Computed values

With DFT (r2SCAN), we obtain for the Σ3 (112)[1-10] symmetric tilt grain boundary in fcc Cu a nearest-neighbour Cu–Cu spacing (minimum) of 2.41 angstrom.